* ordered Al0.5In0.5N (P-4m2): DFT-PBEsol lowest optical-branch frequency at the BZ center (negative for an imaginary mode) 202.1 cm^-1
* ZnPtO2 (P4/nmm), -2.25% equibiaxial strain in (001), other strain components zero: HSE06@PBE calculated band gap 2.30 eV
* copper(II) selenate (Cmcm): DFT-r2SCAN (remark: doubtful: it includes the strain energy of another functional's geometry) E_f -0.67 eV per atom; vs measured: CuSeO4 (phase not stated): formation enthalpy = -114.36 kcal/mol (298 K)
* bcc gold: DFT-PBE mass density 18.13 g/cm³, mean nearest-neighbour distance 2.861 Å, a-axis lattice constant 3.304 Å, mean distance between the gold site and the 8 closest atoms 2.861 Å; vs measured: Au (Fm-3m): density = 19.3 g/cm³ (pure)